DFT results

At the r²SCAN level, monoclinic Th3B2C3 in P2/m (uniaxial strain ε = +1% along [001]) shows a first-shell Th bond distance (max.) of 3.080 angstrom and a ⟨ε⊥⟩ of -0.187 %.